Simulation summary

Crystal, Symmetry, Case, Functional, Remark, Result
zero-bias junction of FE Hf0.5Zr0.5O2(001) (Pca2_1) with N-terminated TiN(111) on both sides, -, "8 cation planes thick, ordered alloy, rock-salt TiN strained to fit the film, abrupt single-domain model, polarization counted from cubic fluorite, at the interface that the polarization points toward", r2SCAN+rVV10, not checked against measurements; an electrode reconstructed; the film reconstructed here, surface density of contacts between the film's Hf and the electrode's Ti 11.4 per nm²; smallest interatomic separation between film-side Hf and electrode-side Ti 3.23 Å; average Hf(film)–Ti(electrode) contact distance 3.54 Å
"amorphous mixed oxide of indium, gallium and zinc in the atomic proportions 2:1:2", -, "In atom (neighbours O at 2.17, 2.18, 2.18, 2.22, 2.22 and 2.43 Å; nearest metal In at 3.09 Å; 3.34 Å from the defect) at interstitial H (charge +1; as a hydroxyl; nearest metals Ga at 2.4 Å, Zn at 2.4 Å, Ga at 2.9 Å, Zn at 3.0 Å and In at 3.3 Å)", r²SCAN, "such values missed their lab check, which had only other elements; a learned potential made the glass; the sign means little, as η is near 1", ¹¹⁵In NMR quadrupolar coupling parameter C_Q 152 MHz; electric field gradient asymmetry parameter 0.98
O_i near the m-HfO2(001)/a-SiO2 interface, -, "2.3 Å into the monoclinic HfO2 from interface 2, bonded to 3 Hf at charge 0, bonded to 3 Hf at charge -2", r²SCAN, one site in one model; a metastable level in HSE06; the defect moves or rebonds away from this site; the same calculation in HSE06 missed its lab check, trap level Et(0/-1) above EV of monoclinic HfO2 1.33 eV
gas-phase ligand-exchange reaction VOCl3 + SiH2I2 → VOCl2I + SiH2ClI, -, -, transition-state theory with Eckart tunneling on r2SCAN-D4//ωB97X-D3(BJ), not checked against measurements, log₁₀ of the second-order rate constant (cm³ molecule⁻¹ s⁻¹) in the infinite-pressure limit at 100 °C -29.0; log₁₀ of the second-order rate constant (cm³ molecule⁻¹ s⁻¹) in the infinite-pressure limit at 200 °C -26.2; log₁₀ of the second-order rate constant (cm³ molecule⁻¹ s⁻¹) in the infinite-pressure limit at 300 °C -24.3; log₁₀ of the second-order rate constant (cm³ molecule⁻¹ s⁻¹) in the infinite-pressure limit at 400 °C -22.9
the gas-phase ligand exchange Sn(CH3)4 + SiCl(CH3)3 → Sn(CH3)3Cl + Si(CH3)4, -, -, CCSD(T)//ωB97X-D3(BJ), not checked against measurements, H(products) − H(reactants) at 298 K -13.2 kJ mol⁻¹
rhombohedral lanthanum aluminium oxide, -, "Li_Al, under the most favourable growth conditions for the dopant, Δμ_Li = -2.47 eV and Δμ_Al = -7.22 eV relative to the elemental phases", r2SCAN with HSE06 band edges + a polaron self-interaction correction, not checked against measurements, "formation energy (charge -1, Fermi level at VBM) 3.67 eV"
"hydroxylated α-Al2O3(0001), with 5.1 terminal OH and 5.1 bridging OH per nm²", -, "C atom (in C2H8N, which has no bond to the surface; bonded to 3 H and N; one of 2 alike) of reacted HNMe2 (turned into C2H8N (with H from the slab, with no bond to the surface)), coverage 0.73 per nm²", r2SCAN ΔSCF on r2SCAN+rVV10 geometries, not checked against measurements; other products may be lower, C 1s core-level shift (CLS) vs. C bonded to 3 H and N in gas-phase HNMe2 1.15 eV; initial-state part of the C 1s shift (relative to C bonded to 3 H and N in gaseous HNMe2) 1.97 eV; final-state (screening) part of the C 1s shift (relative to C bonded to 3 H and N in gaseous HNMe2) -0.82 eV
Si solute at the CSL-matched Rh(111)‖Ti(0001) interface, -, "Rh-site substitution 1.1 Å from the interfacial plane, one impurity atom per 1.00 nm², supercell of 16:13 surface unit cells, 13.9° in-plane rotation, 1.6% and 1.6% strain applied to Ti", r²SCAN, "not checked against measurements; an idealized interface, with no sites tried inside the Ti; a lower structure may exist", "solute binding energy relative to a substitutional site in bulk Rh, negative if bound 0.08 eV"
amorphous Ga-Zn oxide (Ga:Zn = 1:5), -, "O atom (bonded to 4 Zn; 3.08 Å from the defect) at an O vacancy (charge 0; the missing O was bonded to 1 Ga and 3 Zn; nearest metals Zn at 1.5 Å, Zn at 1.6 Å, Zn at 1.6 Å, Ga at 2.6 Å and Zn at 3.2 Å)", HSE06 on r2SCAN geometries, such values missed their lab check; a learned potential made the glass, ¹⁷O QCC (C_Q) -1.98 MHz
"amorphous mixed oxide of indium, gallium and zinc in the atomic proportions 3:1:1", -, "H atom (neighbours In at 1.86 Å (which has 5 O), In at 1.93 Å (5 O); nearest O at 2.51 and 2.52 Å) at interstitial H (charge -1; as H on metal; nearest metals In at 1.9 Å, In at 1.9 Å, Ga at 3.2 Å, Ga at 3.3 Å and Ga at 3.3 Å)", LAK on r2SCAN geometries, "such values missed their lab check, which had only other elements; a learned potential made the glass; usually not the lowest form at this charge", ²H quadrupole coupling C_Q (eQV_zz/h) 0.048 MHz; electric field gradient asymmetry parameter 0.57
rutile GeO2, P42/mnm, "Cu on Ge's site, net spin 2 μB at charge -1 and 1 μB at charge -2", HISS, -, "ΔQ (-1/-2) 1.14 amu^½ Å; largest atom displacement on changing charge state, -1/-2 0.10 Å"
NH-terminated TiN(111) (1 ML of NH on the sites of the next N layer), -, "surface N atom (bonded to 2 H and 3 Ti; donating an H bond to Cl, donating an H bond to N; 0.2 Å above the adsorbate-free surface's top heavy atom) beside intact adsorbed AlMe2Cl, 1.08 nm⁻² coverage", r2SCAN+rVV10, an idealized termination; a bond of the surface opens, minimum N–H bond length 1.02 Å; longest N–H bond length 1.03 Å; minimum N–Ti bond length 2.12 Å; longest N–Ti bond length 2.26 Å; donated H-bond length (H···Cl) 2.36 Å; donated H-bond length (H···N) 2.27 Å